r2SCAN+rVV10//rev-vdW-DF2 gives gaseous FeC8H28N2Si4 in the saturated vapor over solid Fe2(C4H14NSi2)4 (C4H14NSi2 has SMILES C[SiH](C)[N-][SiH](C)C) (molecular crystal, space group P-1, 1 formula unit per primitive cell) (remark: the same calculation in rev-vdW-DF2 missed its lab check on differences between like compounds; melting and decomposition are ignored; the crystal's bond lengths may be wrong, to judge by measurements) a mole fraction at the temperature giving a vapor pressure of 1 Torr of 0.39.

PBE0-D4//rev-vdW-DF2 gives gaseous Dy(C5H5)2Cl in the saturated vapor over solid Dy(C5H5)2Cl (chain structure, space group P212121, 4 formula units per primitive cell) (remark: the same calculation in rev-vdW-DF2 missed its lab check on differences between like compounds; melting and decomposition are ignored; this method overstates metal-organics' vapor pressures, on average over tenfold; a very soft mode may overstate the entropy and pressure) a mole fraction at the temperature giving a vapor pressure of 1 Torr of 5.9e-06.

r2SCAN+rVV10//rev-vdW-DF2 gives gaseous Ti2(OiPr)6Cl2 in the saturated vapor over solid Ti2(OiPr)6Cl2 (molecular crystal, space group P43212, 4 formula units per primitive cell) (remark: the same calculation in rev-vdW-DF2 missed its lab check on differences between like compounds; melting and decomposition are ignored; a very soft mode may overstate the entropy and pressure) a mole fraction at the temperature giving a vapor pressure of 1 Torr of 9.1e-05.

r2SCAN-D4//rev-vdW-DF2 gives gaseous Pb2(hmds)2(OiPr)2 in the saturated vapor over solid Pb2(hmds)2(OiPr)2 (molecular crystal, space group P-1, 1 formula unit per primitive cell) (remark: the same calculation in rev-vdW-DF2 missed its lab check on differences between like compounds; melting and decomposition are ignored; this method overstates metal-organics' vapor pressures, on average over tenfold) a mole fraction at the temperature giving a vapor pressure of 1 Torr of 1.